reaction Mo(PF3)6(g) + 12 (CH3)3CNH2(g) → Mo(s) + 12 CH3C(CH2)CH3(g) + 6 N2(g) + 6 PH3(g) + 18 HF(g)
functional: optB88-vdW//rev-vdW-DF2
remark: this method missed its lab check, putting depositions too far uphill
reaction free energy with each gas at 1 bar (300 °C): 0.05 eV

reaction 1/2 [Cu(iPr-amd)]2(g) + 3 AlH3(N(CH3)3)(g) → CuAl2(s) + AlH2(iPr-amd)(g) + 3 N(CH3)3(g) + 7/2 H2(g), iPr-amd: N,N'-diisopropylacetamidinate
functional: r²SCAN+rVV10//rev-vdW-DF2
remark: this method missed its lab check, putting depositions too far uphill
reaction free energy with each gas at 1 bar (200 °C): -4.26 eV
reaction free energy with each gas at 1 bar (300 °C): -4.76 eV
reaction free energy with each gas at 1 bar (400 °C): -5.27 eV